First-principles data

PBEsol on HSE06 geometries predicts that the Al_Zr-Y_Zr complex in m-zirconia (charge -1, spin 1/2, about C1 symmetry, nucleus: Zr with 7 O at 2.08 to 2.22 Å, 3.2 Å from the atom with the most spin) (remark: this charge is never the stable one; the isotropic part is numerically unsure by about 3 MHz; the isotropic part lacks core polarization) has a ⁹¹Zr Fermi contact term A_iso of 4.69 MHz.